niobium molybdenum germanide NbMoGe (space group Pnma, No. 62) / DFT-r2SCAN / magnitude of the Mo quadrupole coupling constant: 2.86 MHz / highest NQR transition frequency for Mo: 0.850 MHz / zz component of the Ge electric-field-gradient tensor in its principal axis system: -4.45 ×10²¹ V/m² / Ge quadrupolar asymmetry parameter ηQ: 0.32 / magnitude of the Ge quadrupole coupling constant: 21.1 MHz / highest NQR transition frequency for Ge: 3.49 MHz
AcGeS4Tl (space group P2_1/m, No. 11) / r2SCAN+rVV10 / magnitude of the Ge quadrupole coupling constant: 15.9 MHz / highest NQR transition frequency for Ge: 2.51 MHz